Simulation summary

SrBi₆V₄O₂₀ (P-1) by r2SCAN + SOC -> valence-band spin-splitting energy 0.00 meV, spin-splitting parameter α of the valence band 0.00 eV Å, conduction-band spin splitting Δc 0.00 meV, conduction-band spin-splitting coefficient α 0.00 eV Å
ordered W₀.₂₅Mo₀.₇₅SeS (P3m1) by r2SCAN + SOC -> valence-band spin-splitting energy 0.00 meV, conduction-band spin splitting Δc 3 meV
Fr₂LiRh₃F₁₂ (R-3m) by r2SCAN + SOC -> valence-band spin-splitting energy 0.00 meV, spin-splitting parameter α of the valence band 0.00 eV Å, conduction-band spin splitting Δc 0.00 meV, conduction-band spin-splitting coefficient α 0.00 eV Å
CsCdInAs₂ (C2/m) by r2SCAN + SOC -> valence-band spin-splitting energy 0.00 meV, spin-splitting parameter α of the valence band 0.00 eV Å, conduction-band spin splitting Δc 0.00 meV, conduction-band spin-splitting coefficient α 0.00 eV Å
Rb₃TlTe₂O₈ (P-3m1) by r2SCAN + SOC -> valence-band spin-splitting energy 0.00 meV, spin-splitting parameter α of the valence band 0.00 eV Å, conduction-band spin splitting Δc 0.00 meV, conduction-band spin-splitting coefficient α 0.00 eV Å
Cs₂Hf₂O₅ (C2/m) by r2SCAN + SOC -> valence-band spin-splitting energy 0.00 meV, spin-splitting parameter α of the valence band 0.00 eV Å, conduction-band spin splitting Δc 0.00 meV, conduction-band spin-splitting coefficient α 0.00 eV Å
TlLuSe₂ (R-3m) by r2SCAN + SOC -> valence-band spin-splitting energy 0.00 meV, spin-splitting parameter α of the valence band 0.00 eV Å, conduction-band spin splitting Δc 0.00 meV, conduction-band spin-splitting coefficient α 0.00 eV Å
rhenium nitride tetrachloride (I4) by r2SCAN + SOC -> valence-band spin-splitting energy 9 meV, conduction-band spin splitting Δc 7 meV, conduction-band spin-splitting coefficient α 0.15 eV Å